crystal & case & functional & remark & Fermi contact hyperfine coupling a_iso of ¹⁷O [MHz] & ¹⁷O anisotropic hfi parameter (A∥ − a)/2 [MHz] & ¹⁷O quadrupole coupling constant [MHz] & net spin within the atom's Voronoi cell [electrons] \\
\hline
alpha-quartz silica & phosphorus incorporated on the silicon sublattice next to a fluorine interstitial, charge +1, spin 1/2, about C1 symmetry, nucleus: O with 2 Si at 1.60 to 1.63 Å, 2.41 Å from the atom with the most spin & DD-PBE0 on HSE06 geometries & HSE06, which gave the structure, may spread the hole too far & -5.17 & -2.27 & -5.40 & 0.009 \\